| Crystal | Symmetry | Case | experimental value | Method | Result |
|---|---|---|---|---|---|
| CuFe2S6 (copper iron sulfide) | Pmn2_1, No. 31 | - | - | r2SCAN+rVV10 | atomic volume 14.3 Å3/atom |
| Si: silicon with 2 B added and 3 Si removed, in charge state −2, structure 5d238f | - | - | - | PBEsol | relative energy (starting structure = 0) -0.11 eV |
| BaRhPb intermetallic | P4/nmm, No. 129 | - | - | PBE | calculated density 8.05 g cm⁻³; formation energy ΔE_cp relative to the most competing phases 43 meV/atom; cohesive energy per atom 3.88 eV per atom; density of states at the Fermi energy 1.47 per eV per atom |
| TlIrS2 (thallium iridium sulfide) | R-3m, No. 166 | - | - | r2SCAN+rVV10 | atomic volume 20.1 Å3/atom |
| SiC | Pnnm | (010) surface | SiC (4H, P63mc): electron affinity 3.1 eV; SiC (phase not stated): ionisation energy 6.46 eV (p-type; sum of electron affinity and band gap) | G0W0@r2SCAN, with the vacuum from r2SCAN | G₀W₀ ionization energy (IE) of the lowest-energy facet 6.69 eV; E_vac − E_CBM (G_0W_0) 3.07 eV |
| NaZr3P4 (sodium zirconium phosphide) | R-3m, No. 166 | (01-18)-oriented surface | - | r²SCAN | surface formation energy 0.73 J m-2 |
| Tl2ZnF4 | I4/mmm | - | - | HSE06 | calculated VBM–CBM gap 4.79 eV |
| TiNi2P2 (titanium nickel phosphide) | P-3m1, No. 164 | (11-20)-oriented surface | - | learned potential, on a structure that it relaxed and DFT didn't | adsorption energy of atomic hydrogen with the structure optimized and evaluated by a machine-learning potential -0.26 eV; OH adsorption energy from relaxation with a machine-learned potential -0.96 eV; adsorption energy difference E_ads(H) − E_ads(OH) from MLIP relaxations 0.71 eV |